First-principles data

With r²SCAN+U, we obtain for cryolite-type Na₃NiF₆ a magnetisation μ0M of 0.098 T.
Calculations on Y₄Cu₃Al (Pmm2) with r2SCAN meta-GGA yield a magnetisation μ0M of 0.003 T and a spin polarisation P(EF) of 5 %.
Calculations on Rb₆CuF₁₂ (R3̄) with r2SCAN meta-GGA yield a magnetisation μ0M of 0.030 T.
Calculations on Mn₃As (I4/mmm) with r2SCAN meta-GGA yield a magnetisation μ0M of 0.55 T and a spin polarisation P(EF) of -24 %.
Calculations on SrFeN₂ (P2₁/c) with r2SCAN meta-GGA yield a magnetisation μ0M of 0.18 T and a spin polarisation P(EF) of 21 %.
With r2SCAN meta-GGA, we obtain for Ag2TcO2F4 (C2/m) a magnetisation μ0M of 0.092 T.
Calculations on V3Co2Pt2 (Cmmm) with r2SCAN meta-GGA yield a magnetisation μ0M of 0.023 T and a spin polarisation P(EF) of 22 %.
Calculations on Cs₂AcPu₃O₁₂ (P1̄) with r2SCAN meta-GGA yield a magnetisation μ0M of 0.11 T.
Calculations on K₃Cr₂NpS₆ (C2/m) with r2SCAN meta-GGA yield a magnetisation μ0M of 0.43 T.
With r2SCAN meta-GGA, we obtain for GdCo₅ (P6/mmm) a magnetisation μ0M of 0.12 T and a spin polarisation P(EF) of -73 %. Experimentally, it has a saturation magnetisation of 0.363 T (CaCu5 type).